Crystal	Space group	Case	Method	Remark	Result	experimental value
MgTaGe	#129	-	PET-OMat-S (machine-learned potential)	-	ΔE<sub>f</sub> -0.23 eV/atom	-
ordered Hg<sub>0.5</sub>Zn<sub>0.5</sub>Se<sub>0.75</sub>Te<sub>0.25</sub>	#160	Sb<sub>Te</sub>, 1 in 4	AM05	doubtful: the moment doesn't fit the electron count, so bands are partly filled on this k-mesh	net spin magnetic moment per cell 0.631 μB; maximum local spin moment 0.099 μB	-
Ca<sub>2</sub>Ni	#63	(001) surface, 7.9 Å film	DFT (PBEsol)	-	density of states N(E) averaged over approximately E<sub>F</sub> ± 0.2 eV 0.852 states/eV per atom	-
In<sub>8</sub>N<sub>3</sub>As<sub>5</sub>	#119	S<sub>As</sub> (site 2 of 2), 1 in 10	r2SCAN+SOC	-	density of states N(E) averaged over approximately E<sub>F</sub> ± 0.4 eV 0.088 states/eV per atom	-
ordered In<sub>0.6</sub>Ga<sub>0.4</sub>P<sub>0.4</sub>Sb<sub>0.6</sub>	#5	V<sub>P</sub><sup>×</sup>, 30-atom cell, from the pure elements	DFT (r2SCAN)	-	ΔE<sub>f</sub> 2.78 eV	-
LaCO	C2/m	-	WC	-	calculated widest gap in the density of states around E<sub>F</sub> 2.917 eV; calculated E<sub>LUMO</sub> − E<sub>HOMO</sub> 2.917 eV	-
Mg<sub>5</sub>Zn<sub>4</sub>	#139	In<sub>Zn</sub>, 1 in 12	BEEF-vdW	-	density of states N(E) averaged over approximately E<sub>F</sub> ± 0.4 eV 0.354 states/eV per atom	-
Sc3HfCo4	Pmmm	neutral Sc vacancy (8-fold site), 32-atom cell, from the pure elements	DFT (r2SCAN)	-	ΔE<sub>f</sub> 4.48 eV	-
MgCdPbHgSe<sub>4</sub>	#82	-	DFT (r2SCAN)	-	average volume per atom 30.8 A^3/atom	-
Sr<sub>2</sub>Ir	-	(110)-cut slab, about 8 Å thick, with Co for the outermost Ir	hybrid DFT (HSE06)	-	calculated bandgap 0.00 eV	-
Ca<sub>4</sub>Bi<sub>2</sub>AsPO<sub>12</sub>	#8	-	r2SCANh	-	calculated bandgap 4.55 eV	-
Ag2Te3	Immm	(010) surface, 8.7 Å film	PBEsol+D3(BJ)	-	density of states N(E) averaged over approximately E<sub>F</sub> ± 0.2 eV 0.337 states/eV per atom	-
LiNiH3	Pm-3m	F substituting for H, 1 in 24	DFT (PBEsol)	-	mean dopant-site bond length (CN = 2) 1.888 angstrom; volume change per atom 3.548 %	-
V<sub>2</sub>SeS<sub>3</sub>N<sub>6</sub>Cl<sub>4</sub>	#1	-	rev-vdW-DF2	doubtful	electron effective mass m* 5.17 m_0	-
AgCuIn2Se4	I-42m	(100) surface, 14.8 Å film	hybrid DFT (HSE06)	-	conduction band minimum below the vacuum level 5.36 eV	-
LaZnAl	C2/m	(110) surface, 3.9 Å film	DFT (r2SCAN)	-	surface energy 1.27 J m⁻²	-
MgPt<sub>2</sub>Si<sub>2</sub>	#12	(100) surface, 9.9 Å film	HISS	-	density of states N(E) averaged over approximately E<sub>F</sub> ± 0.2 eV 0.191 states/eV per atom	-
Na<sub>2</sub>LiCoH<sub>6</sub>	#164	-	hybrid DFT (HSE06)	-	ΔE<sub>f</sub> -0.34 eV/atom	-
NiSi<sub>2</sub> (nickel disilicide)	#225	(311) surface, 9.8 Å film	r2SCAN+rVV10	-	surface energy 1.69 J m⁻²	-
CrBr<sub>2</sub> (chromous bromide)	#136	(001) surface, 3.7 Å film	DFT (PBEsol)	-	workfunction 4.81 eV	-
MoReS<sub>4</sub>	#12	two-dimensional structure, 2 layers	rev-vdW-DF2	-	workfunction 5.92 eV	-
Ti3Mo2Zn	-	(101) film, about 9 Å thick ({310} on the underlying cubic axes), with V for the outermost Ti	hybrid DFT (HSE06)	-	workfunction 3.59 eV	-
Nb<sub>4</sub>FeP	#124	Nb<sub>Fe</sub><sup>×</sup>, 24-atom cell, from the pure elements	hybrid DFT (HSE06)	doubtful: it includes the strain energy of another functional's geometry	ΔE<sub>f</sub> 1.49 eV	-
Ga<sub>6</sub>AlN<sub>7</sub>	#8	Ga<sub>N</sub><sup>×</sup> (site 2 of 7), 28-atom cell, from the pure elements	hybrid DFT (HSE06)	doubtful: it includes the strain energy of another functional's geometry	ΔE<sub>f</sub> 7.33 eV	-
RuLaBa<sub>2</sub>O<sub>6</sub>	P-1	Hf<sub>La</sub> defect, 1 out of 4	DFT (PBEsol)	not the ground state	substitution energy -1.42 eV	-
Ga<sub>2</sub>S<sub>3</sub> (digallium trisulfide)	#36	two-dimensional structure, 2 layers	rVV10	-	calculated bandgap 1.39 eV	bulk Ga2S3 (Cc): band gap 3.2 eV
Nb<sub>5</sub>WMn<sub>4</sub>	#123	(101) surface, 6.0 Å film	DFT (r2SCAN)	doubtful: the cells may be in different spin or electronic states, so their differences needn't come from the stated change	workfunction 3.96 eV	-
KBa<sub>3</sub>Nb<sub>4</sub>O<sub>12</sub>	#123	-	hybrid DFT (HSE06)	-	density of states N(E) averaged over approximately E<sub>F</sub> ± 0.4 eV 0.195 states/eV per atom	-
AmP	Fm-3m	(001) surface, 14.0 Å film	DFT (r2SCAN)	-	surface energy 0.82 J m⁻²	-
KNbO3	Amm2	Sr substituting for K, 1 in 6	DFT (LDA)	doubtful: it includes the strain energy of another functional's geometry	substitution energy -3.01 eV	-
Hf<sub>2</sub>TiO<sub>6</sub>	#136	-	hybrid DFT (HSE06)	-	calculated bandgap 4.35 eV	-
Rb2PdP2	Cmcm	-	vdW-DF-C09	-	calculated bandgap 1.14 eV	-